First-principles data

At the r²SCAN+rVV10 level, the reaction Zn-O + HF → Zn-F + H-O of one molecule with one Zn-O bond in amorphous phase of InGaZnO4 (at one 2.05 Å bond chosen for a low-lying TS, where the attacked Zn has 4 O neighbors and the leaving O has 2 Ga and 2 Zn, at 99°, 113° and 126° to the bond) (remark: a learned potential made the glass; other bonds change too; the molecule falls apart with no barrier) shows a ZPE correction to the reaction energy (from the gas-phase molecule and pristine glass) of 0.11 eV.
According to r²SCAN+rVV10, the reaction Si-N + HBr → Si-Br + H-N of one molecule with one Si-N bond in hydrogenated amorphous silicon carbonitride (SiCN:H) with 39% H (modelled as Si36N22C28H54) (at one 1.77 Å bond picked as typical, with the attacked Si bonded to 3 N and 1 C, and the leaving N to 3 Si at angles of 118° and 122° to the bond) (remark: the glass is a bond-switching model) has a ZPE correction to the reaction energy (from the gas-phase molecule and pristine glass) of 0.16 eV.
At the r²SCAN+rVV10 level, the reaction N-SiH(NMe2)2* + NH2 → N-Si(NMe2)2* + NH3 (hydrogen abstraction by a radical; following N-H* + SiH(NMe2)3 → N-SiH(NMe2)2* + HNMe2; the grafted Si is bonded to one NH of the surface) on β-Si3N4(0001) with 6.0 NH2 and 6.0 NH per nm² (1.50 nm² cell) shows a zero-point contribution to the reaction energy, with reactants and products each at infinite separation of 0.16 eV.
At the r²SCAN+rVV10 level, the etch step (*Si)2Si(OH)2 + OH(g) → (*Si)Si(OH)3 + *Si• (OH• breaking the Si-Si back bond; once the site has reacted with 1 H2O) on (2×1) Si(100) with H on every dimer atom, one each (in-plane supercell area: 1.18 nm2) shows a zero-point energy correction to the reaction energy, from separated reactants to product of 0.16 eV.
At the r²SCAN+rVV10 level, the reaction SnCl4(g) → SnCl3* + Cl* (dissociative adsorption; SnCl3 goes to the Ge atom and Cl to the Si atom) at the two atoms of one dimer (bare Si and bare Ge) on Si(001)-(2×1):H surface, apart from the reacting sites (2.36 nm² simulation cell) shows a zero-point energy correction to the reaction energy from the separated reactants to the product of 0.04 eV.
At the r²SCAN+rVV10 level, the reaction 2 Sb (top layer) → Sb2(g) + a dimer vacancy (desorption of a group V dimer) at the two atoms of one dimer (bare Sb and bare Sb) on adsorbate-free Si(001)-(2×1) strained biaxially by −3.0% in the surface plane (2.22 nm² simulation cell) (remark: a structure isn't fully relaxed; its electronic state is in doubt) shows a ΔE_ZPE of the reaction, with the products at infinite separation of -0.09 eV.
According to r²SCAN+rVV10, the reaction WF6 → WF5* + F* (dissociative adsorption) on bare Mo(110) facet (1.12 nm² simulation cell) (remark: other bonds change too) has a zero-point energy correction to the reaction energy from the separated reactants to the product of -0.03 eV.
According to r²SCAN+rVV10, the etch step *RuCl3 + *Cl → RuCl4(g) (the Ru is an adatom, and takes Cl from the terrace) on Ru(0001) + 6.0 Cl nm⁻² (terrace) (in-plane supercell area: 1.01 nm2) (remark: a structure isn't fully relaxed; the open-shell product is less sure) has a ZPE(separated products) − ZPE(reactants) of -0.04 eV.
According to r²SCAN+rVV10, the etch step *Al + *OH + HCl(g) + H2O(g) → *Al-Cl + H2O(g) + H2O(g) (HCl turning OH into H2O, with H2O as the proton's relay) on α-Al2O3(0001) hydroxylated to a bridging OH coverage of 15.3 nm⁻² (in-plane supercell area: 1.37 nm2) has a zero-point contribution to the reaction energy with reactants and products both at infinite separation of 0.01 eV.
At the r²SCAN+rVV10 level, the etch step *WCl4 + *Cl → WCl5(g) (the W is an adatom, and takes Cl from the terrace) on W(110) + 5.3 Cl nm⁻² (terrace) (in-plane supercell area: 1.13 nm2) (remark: the open-shell product is less sure) shows a ZPE(separated products) − ZPE(reactants) of -0.05 eV.
At the r²SCAN+rVV10 level, the etch step *Rh + *Br → RhBr(g) (the Rh is an adatom, and takes Br from the terrace) on Rh(111) with 1.0 Br per nm² on its terrace (0.99 nm² cell) (remark: r2SCAN+rVV10's magnetism here may be an artefact; the open-shell product is less sure) shows a ZPE(separated products) − ZPE(reactants) of -0.03 eV.
According to r²SCAN+rVV10, the reaction Br* + H* → HBr(g) (recombinative desorption) at an atom of a step's edge and the lower terrace's nearest (C-Br and Si-H) on otherwise hydrogen-covered (0001) face of 4H-SiC with bilayer steps (2.62 nm² simulation cell) (remark: a state with two lone dangling bonds may have a lower, spin-polarized form) has a ΔE_ZPE of the reaction, with the products at infinite separation of -0.13 eV.